orthorhombic Ge3P3Rb in Pmc21 was studied in r2SCAN with spin–orbit coupling, where its r2SCAN band gap with spin-orbit coupling equals 1.35 eV.

Within r2SCAN with spin–orbit coupling, cubic BiCsKTl in F-43m is found to have a r2SCAN band gap with spin-orbit coupling of 0.00 eV.

Within r2SCAN with spin–orbit coupling, Rb5SbO4Br2 in Amm2 is found to have a r2SCAN band gap with spin-orbit coupling of 3.09 eV.

orthorhombic B2O5Sr2 in Immm was studied in r2SCAN with spin–orbit coupling, where its r2SCAN band gap with spin-orbit coupling equals 3.62 eV.